Computed values

Task: estimate the DFT (PBEsol) result for C4 Nb1 Ta2 W1 (P4mm, tetragonal) (remark: without LO-TO splitting).
Answer: highest zone-center phonon 692 cm⁻¹

Q: What does HSE06 hybrid DFT give for the (001) surface of Pd8 Pt2 Rh1 (C2/m, monoclinic) (5.9 Å thin film) (remark: doubtful: it includes the strain energy of another functional's geometry)?
A: The surface energy is 1.8 J/m².

Task: estimate the PET-MAD-S 1.6 (machine-learned potential) result for BaSrPbF6 (Imm2).
Answer: volume 18 Å³ per atom

Task: estimate the MACE-MPA-0 (machine-learned potential) result for the (10-10) surface of Rh7Pt2 (P-31m) (8.1 Å film).
Answer: surface energy 2.3 J/m²

Q: What does DFT (PBEsol) give for Ge2 Mn1 Rh1 Sr1 (I-4m2, tetragonal)?
A: The lowest optical phonon at the zone centre (negative if imaginary) is 117.5 cm⁻¹.

Q: What does r2SCAN meta-GGA give for the (110) surface of ZrNbMn2 (Fm-3m) (4.4 Å film)?
A: The magnetic moment is 1.0 μB per atom.

Task: estimate the r2SCAN+D3(BJ)-ATM result for the (101) surface of Ca3 Ga2 O6 (I4/mmm, tetragonal) (11.1 Å thin film).
Answer: calculated smallest direct gap 2.899 eV

Q: What does DFT (PBEsol) give for Cd substituting for Mg in Ca2MgCu2 (P-3m1) (1 in 6) (remark: doubtful)?
A: The density of states within about 0.4 eV of the Fermi level is 0.686 states/eV per atom.

Q: What does r2SCAN meta-GGA give for manganese at the iron position (MnFe) in Co3 Fe1 Ga2 (P-3m1, trigonal) (25% Mn doping)?
A: The density of states within about 0.4 eV of the Fermi level is 0.483 states/eV per atom, the spin polarisation near the Fermi level is -1.18 %, the net spin moment of the cell is 21.64 μB and the largest spin moment on one atom is 3.031 μB.

Task: estimate the rVV10 result for a neutral fluorine monovacancy (VF) (site 2 of 3) in Cr1 F6 Ge2 (P-1, triclinic) (36-atom cell, chemical potentials of the pure elements).
Answer: formation energy 4.5 eV

Task: estimate the r2SCAN meta-GGA result for the (010) surface of Si1 Ta1 W1 (Ima2, orthorhombic) (6.0 Å thin film).
Answer: density of states within about 0.2 eV of the Fermi level 0.841 states/eV per atom

Q: What does r2SCAN meta-GGA give for a neutral iron monovacancy (VFe) in Fe1 Ga1 Rh1 Zr1 (F-43m, cubic) (32-site supercell)?
A: The mean outward shift of the defect site's first shell of neighbours is -0.021 Å and the largest shift of a host atom is 0.081 Å.

Task: estimate the DFT (PBEsol) result for Co6 Cu3 Ni1 Ru6 (Fmm2, orthorhombic).
Answer: density 10.65 g/cm³, mean distance to the nearest neighbour 2.496 Å, lattice constant a 8.272 Å, lattice constant b 10.22 Å, lattice constant c 8.927 Å and mean distance from Cu to its 12 nearest neighbours 2.558 Å

Q: What does r2SCAN+SOC give for In3 S2 Se2 (C2/m, monoclinic) (remark: doubtful: it includes the strain energy of another functional's geometry)?
A: The formation energy is -0.7 eV per atom.

Q: What does DFT (PBEsol) give for Ag7 Cu1 Rh1 (Imm2, orthorhombic)?
A: The formation energy is 0.1 eV per atom.

Task: estimate the DFT (PBEsol) result for the (100) surface of Au1 In1 Te2 (P2₁, monoclinic) (20.5 Å thin film).
Answer: calculated smallest direct gap 0.631 eV